Calculated properties

With GGA-PBEsol, we obtain for the solute Ag on the (111) surface of nickel (No. 225) (surface: vicinal (332) (unreconstructed), step: B (close-packed, triangular microfacet), terrace width: 11.3 Å, line density: 1 Ag/7.3 Å of step, site: substitutional Ag_Ni in the step edge) a magnetic moment on the Ag atom of 0.0 Bohr magnetons.
Calculations on vacancy-mediated Ag diffusion in titanium nitride (No. 225) (substitutional on the N site, paired with V_N) with r2SCAN meta-GGA yield a magnetic moment of Ag in the lowest-energy state of 0.0 Bohr magnetons, a ground-state relaxation volume of 14.9 Å³, a d_min(Ag-Ti) in the lowest-energy configuration of 2.38 angstrom and a d_min(Ag-N) in the lowest-energy configuration of 2.99 angstrom.
Calculations on Ag migration by the interstitial mechanism in TiSi2 (Fddd) (axes a < b < c) with r2SCAN meta-GGA yield a m_Ag at the TS of 0.0 Bohr magnetons, a defect relaxation volume in the saddle-point configuration of 26.9 Å³, a closest Ag-Si contact in the saddle-point configuration of 2.29 angstrom and a closest Ag-Ti contact in the saddle-point configuration of 2.57 angstrom.
With r2SCAN meta-GGA, we obtain for vacancy-mediated Ag diffusion in pentatitanium trisilicide (No. 193) (substitutional on the Ti site, paired with V_Ti) a magnetic moment of Ag in the lowest-energy state of 0.0 Bohr magnetons, a ground-state relaxation volume of -4.6 Å³, a d_min(Ag-Si) in the lowest-energy configuration of 2.58 angstrom and a d_min(Ag-Ti) in the lowest-energy configuration of 3.07 angstrom.